Computed values

formula & symmetry & system & method & mass loss as N₂ in the first decomposition step [%] \\
\hline
CaInN & P4/nmm & species: N2, start: crystal & DFT-r2SCAN & 4.1 \\